Computed values

Q: What does DD-PBE0 on HSE06 geometries give for the Zn-Nb pair (ZnSn–NbSn) in rutile SnO₂ (charge +1, spin 1, about C1 symmetry, nucleus: Sn with 6 O at 2.03 to 2.08 Å, 4.7 Å from the atom with the most spin) (remark: the isotropic part lacks core polarization)?
A: The isotropic ¹¹⁹Sn hyperfine coupling a is 11.2 MHz and the axial ¹¹⁹Sn hyperfine coupling b (A∥ = a + 2b) is 0.19 MHz.